Simulation summary

According to r2SCAN meta-GGA, a (0001) slab of alpha-BBO (Ba termination above B3O6) has a γ_surf of 0.5 J/m2. According to r2SCAN meta-GGA, the (110) surface of ScNi2Al (Fm-3m) (ending in ScNi2Al over ScNi2Al) has a γ_surf of 1.6 J/m2. According to r2SCAN meta-GGA, a (101) slab of potassium strontium phosphate (KSrPO4) (#62) (2 O termination above K) has a γ_surf of 0.7 J/m2. According to r2SCAN meta-GGA, a (100) slab of EuCu2Sn2 (#12) (a half-occupied layer of Eu termination above Sn) has a γ_surf of 0.9 J/m2. According to r2SCAN meta-GGA, the (101) surface of alpha-Ta5Si3 (I4/mcm) (ending in Ta over Si) has a γ_surf of 2.3 J/m2. At the r2SCAN+rVV10 level, the (01-11) surface of alpha-Mg3Bi2 (P-3m1) (ending in Bi over Mg) shows a γ_surf of 0.6 J/m2. According to r2SCAN meta-GGA, a (10-14) slab of Co2AuGe4 (#166) (a half-occupied layer of Au termination above Ge) has a γ_surf of 1.1 J/m2. At the r2SCAN meta-GGA level, a (001) slab of YFe2Ge2 (#139) (a half-occupied layer of Y termination above Ge) shows a γ_surf of 1.6 J/m2. At the r2SCAN+rVV10 level, a (010) slab of antimony trisulfide (Sb2S3) (#2) (S termination above S and Sb) shows a γ_surf of 0.3 J/m2. At the r2SCAN+rVV10 level, a (110) slab of HgZnTe2 (#122) (Te termination above HgZn) shows a γ_surf of 0.3 J/m2. At the r2SCAN meta-GGA level, the (100) surface of pyrite-type PtP2 (Pa-3) (ending in P over Pt) shows a γ_surf of 1.6 J/m2. At the r2SCAN+rVV10 level, the (10-12) surface of BiGeTe3 (P-31m) (ending in Te over Te, BiGe, Te and Te) shows a γ_surf of 0.3 J/m2.